Calculated properties

With DFT-r2SCAN, we obtain for AgBa2Si (Amm2) a magnetization M of 0.18 μB per atom.
Calculations on B12H12La (P31c) with DFT-r2SCAN yield a magnetization M of 0.04 μB per atom.